1. SiOSe in Cmc2₁: r2SCAN meta-GGA ε_∞ 3.89
2. Na2Ti3O7 in P21/m: r2SCAN meta-GGA ε_∞ 4.18, frequency of the lowest-lying optical mode 69 cm⁻¹, highest Γ-point phonon frequency including LO–TO splitting 955 cm⁻¹, frequency of Na vibrating in phase with its periodic images 172 cm⁻¹
3. vanadium dioxide fluoride in Cc: r2SCAN meta-GGA ε_∞ 4.89, min ω_opt(Γ) 81 cm⁻¹, highest Γ-point phonon frequency including LO–TO splitting 1049 cm⁻¹, largest principal Born effective charge of V 7.82 e, maximum refractive index n over all polarization directions 2.51
4. Be₂RbF₅ in P31m: r2SCAN meta-GGA ε_∞ 1.88, min ω_opt(Γ) 79 cm⁻¹, highest Γ-point phonon frequency including LO–TO splitting 1109 cm⁻¹, mean wavenumber of the polar vibrational modes 101 cm⁻¹
5. HfInF₇ in Cmcm: r2SCAN meta-GGA ε_∞ 2.11, min ω_opt(Γ) -29 cm⁻¹, highest Γ-point phonon frequency including LO–TO splitting 631 cm⁻¹
6. Pr₄O₄Se₃ in Amm2: r2SCAN meta-GGA ε_∞ 7.17, min ω_opt(Γ) 47 cm⁻¹, highest Γ-point phonon frequency including LO–TO splitting 519 cm⁻¹, mean wavenumber of the polar vibrational modes 79 cm⁻¹
7. ErScO3 in R-3: r2SCAN meta-GGA ε_∞ 4.11, min ω_opt(Γ) 129 cm⁻¹, highest Γ-point phonon frequency including LO–TO splitting 673 cm⁻¹, mean wavenumber of the polar vibrational modes 291 cm⁻¹
8. AlBS₃ in Cc: r2SCAN meta-GGA ε_∞ 5.39, min ω_opt(Γ) 124 cm⁻¹, highest Γ-point phonon frequency including LO–TO splitting 774 cm⁻¹, mean wavenumber of the polar vibrational modes 276 cm⁻¹